orthorhombic As2Ba2I2PbSn in Pmm2, No. 25, 1/1 superlattice | DFT-PBE | mean Sn–neighbor distance (2 nearest neighbors): 2.774 Å